Crystal	Space group	Case	Theory	Result
HfPd2Si4Ta	Pm	+2% biaxial strain parallel to (100)	r2SCAN	unit-cell edge length a 4.790 Å; b 3.673 Å; cell length c 7.387 Å; mass density 8.748 g cm⁻³; avg. NN distance rNN 2.504 Å; minimum first-shell distance around Pd 2.464 Å
N3NbTi2	P-3m1	-0.75% uniaxial deformation along [0001]	PBE	unit-cell edge length a 3.040 Å; cell length c 7.467 Å; mass density 6.408 g cm⁻³; avg. NN distance rNN 2.134 Å; minimum first-shell distance around Ti 2.116 Å; largest Ti–ligand distance in the first coordination shell 2.137 Å